Calculated properties

orthorhombic Ga$_{3}$La$_{4}$Rh (Pmm2); r2SCAN; stiffness matrix element C$_{44}$: 14.6 GPa; stiffness matrix element C$_{55}$: 14.1 GPa; stiffness matrix element C$_{66}$: 32.6 GPa